Cl₆Cu₂Mo (R3)
functional: r²SCAN+D3(BJ)
unit-cell parameter a: 6.256 Å
c-axis lattice parameter: 17.37 Å
mass per unit volume: 3.687 g/cm^3
mean NN distance: 2.230 Å
mean spacing of neighbouring layers: 5.789 Å

pyrochlore calcium pyroniobate, point defect Na_Ca, substituted fraction x = 1/8
functional: r2SCAN
unit-cell parameter a: 10.44 Å
volumetric strain based on volume per atom: 0.047 %

Ba₂HoTaO₆ (barium holmium tantalate) (Fm3̄m), vanadium dopant on a Ta site, substituted fraction x = 1/4
functional: PBEsol
unit-cell parameter a: 8.352 Å
average distance from the dopant site to its 6 nearest neighbors: 1.911 Å
volumetric strain based on volume per atom: -1.718 %

LaCo2 (P6/mmm)
functional: PBEsol
unit-cell parameter a: 3.878 Å
c-axis lattice parameter: 4.203 Å
mass per unit volume: 7.787 g/cm^3
mean NN distance: 2.516 Å
minimum distance between any two atoms: 2.239 Å

AgNCO (R-3), As substituting for N, 1 in 12
functional: HSE06
unit-cell parameter a: 16.12 Å
c-axis lattice parameter: 5.787 Å
average distance from the dopant site to its 2 nearest neighbors: 1.698 Å
volumetric strain based on volume per atom: 2.168 %

IrRh6Co7 (P3m1), Cu substituting for Co (site 7 of 7), 4.76% Cu
functional: PBEsol
unit-cell parameter a: 2.619 Å
c-axis lattice parameter: 28.93 Å
average distance from the dopant site to its 12 nearest neighbors: 2.570 Å
volumetric strain based on volume per atom: 0.235 %

ilmenite-type zinc metasilicate (R3̄)
functional: PBEsol
unit-cell parameter a: 4.760 Å
c-axis lattice parameter: 13.77 Å
mass per unit volume: 5.216 g/cm^3
mean NN distance: 1.817 Å
Si–neighbour distance averaged over the 6 closest atoms: 1.797 Å
measured: a = 4.746, c = 13.757 Å (ilmenite), density = 5.253 g/cm³ (ilmenite, X-ray density, powder X-ray diffraction)

Si₇Sn (Pmm2), point defect P_Si (site 4 of 7), substituted fraction x = 1/28
functional: r2SCAN
unit-cell parameter a: 3.956 Å
cell parameter along the b axis: 12.88 Å
c-axis lattice parameter: 6.780 Å
average distance from the dopant site to its 4 nearest neighbors: 2.375 Å
volumetric strain based on volume per atom: -0.502 %

Cu₂Ga₂MgSr (C2/m), point defect Zn_Mg, substituted fraction x = 1/4
functional: r2SCAN
unit-cell parameter a: 7.388 Å
cell parameter along the b axis: 4.265 Å
c-axis lattice parameter: 7.331 Å
average distance from the dopant site to its 12 nearest neighbors: 2.763 Å
volumetric strain based on volume per atom: -1.319 %

Nb2Mo2C3 (C2/m)
functional: r2SCAN
remark: doubtful: the cell may not be fully relaxed
unit-cell parameter a: 10.36 Å
c-axis lattice parameter: 5.370 Å

GaMgPd₂ (P4/mmm)
functional: r2SCAN
unit-cell parameter a: 4.330 Å
c-axis lattice parameter: 3.176 Å

orthorhombic lanthanum cuprate, point defect Bi_Cu, substituted fraction x = 1/4
functional: r2SCAN
unit-cell parameter a: 5.705 Å
cell parameter along the b axis: 12.97 Å
c-axis lattice parameter: 5.816 Å
average distance from the dopant site to its 4 nearest neighbors: 2.281 Å
volumetric strain based on volume per atom: 12.95 %